DFT results

## an α-In2Se3-type monolayer of Ga2S2Se (S-Ga-Se-Ga-S from the bottom), uniform polarization reversal at fixed lattice, starting with the fourfold metal below and sixfold above, s is the path length over all atoms
r²SCAN+rVV10 results
remark: not checked against measurements
E − E<sub>start</sub> at s = 0.31 Å: 6.5 meV per 5-atom cell
E − E<sub>start</sub> at s = 0.54 Å: 17.0 meV per 5-atom cell
E − E<sub>start</sub> at s = 0.82 Å: 36.5 meV per 5-atom cell
E − E<sub>start</sub> at s = 1.1 Å: 55.5 meV per 5-atom cell
E − E<sub>start</sub> at s = 1.4 Å: 67.6 meV per 5-atom cell
E − E<sub>start</sub> at s = 1.61 Å: 70.4 meV per 5-atom cell